Simulation summary

chalcopyrite silver indium diselenide
functional: r2SCAN+rVV10
band centre from the valence band top (filled shells, Se 4p): -2.85 eV

strontium germanate (space group No. 148)
functional: r²SCAN
distance to the next valence band: 0.02 eV

Rb2MnGeS4 (space group Fddd)
functional: r2SCAN+rVV10
distance to the next valence band of its spin: 0.12 eV

MgAg2Rb2Cl6 (space group No. 166)
functional: r2SCAN+rVV10
distance to the next valence band: 0.00 eV

CeCr4Se8 (space group R-3m)
functional: r²SCAN
magnetic moment: 0.9 μB per atom

K2Ba3Cu2Sb2S10 (space group C2/m)
functional: r2SCAN+rVV10
electrons per atom (filled shells, Sb 5s): 1.7
band centre from the valence band top (filled shells, Sb 5s): -9.18 eV
electrons per atom (filled shells, Sb 5p): 2.7
electrons per atom (filled shells, S 3p): 4.9
band centre from the valence band top (filled shells, S 3p): -2.91 eV

La3Ag2Ga4 (space group C2/m)
functional: r²SCAN
remark: metallic, and in good metals electrons carry most of the heat
bulk over shear modulus: 1.80
longitudinal sound speed: 4.01 km/s
transverse sound speed: 2.27 km/s
mean sound speed: 2.52 km/s
Debye temperature: 261 K
minimum lattice thermal conductivity: 0.57 W/(m K)

Cu3PdCa4 (space group No. 25)
functional: r²SCAN
states at the Fermi level per eV per atom of its element (Ca 3d): 0.34
states at the Fermi level per eV per atom of its element (Pd 4d): 0.088
states at the Fermi level per eV per atom of its element (Cu 3d): 0.049

In4ZnCa (space group No. 63)
functional: r²SCAN
plasma frequency: 5.22 eV
rms Fermi velocity: 8.22 ×10⁵ m/s
resistivity times mean free path: 16.1 ×10⁻¹⁶ Ω m²
lowest plasma frequency: 4.98 eV
highest plasma frequency: 5.61 eV
resistivity times mean free path along best axis: 14.8 ×10⁻¹⁶ Ω m²

Zn2Mg3Ca4 (space group No. 12)
functional: r²SCAN
shear modulus: 10.1 GPa
Young's modulus: 26.8 GPa
Poisson ratio: 0.32
density: 2.35 g/cm³
hydrostatic bulk modulus: 23.0 GPa
universal anisotropy index: 13

Fe5Pr3O12 garnet
functional: r2SCAN+U
site moments without 4f moments (O): 0.07 μB

avogadrite (potassium fluoroborate)
functional: r²SCAN
electron effective mass: 0.61 electron masses